First-principles data

r2SCAN with semicore states predicts that a Ga atom (bonded to 4 O at 1.83 to 1.93 Å) (the higher in coupling of 2 such) in InGaZnO4 with an amorphous structure (non-defective cell, melt-quench realization 3) (remark: such values missed their lab check; a learned potential made the glass) has a ⁷¹Ga quadrupole coupling constant (C_Q) of 17.8 MHz. transition-state theory on HSE06-D3(BJ)//r2SCAN+rVV10 predicts that the reaction O-H* + MoCl5 → O-MoCl4* + HCl at a full inhibitor layer of pivalic acid (bound by tBuCOOH + OH* → C5H9O2* + H2O; 2.8 per nm²), less one molecule per cell, on amorphous SiO2 with 4.1 OH/nm² (1.45 nm² supercell, gas pressure 10 Pa) (remark: not checked against measurements; one patch of a glass that a learned potential made; the slab has a lower form; with estimated vibrations) has a log10 of the site-normalized net reaction rate in s⁻¹ at 250 °C, with competing channels neglected of -0.4, a log10 of the site-normalized net reaction rate in s⁻¹ at 400 °C, with competing channels neglected of -0.4 and a log10 of the site-normalized net reaction rate in s⁻¹ at 550 °C, with competing channels neglected of -0.4.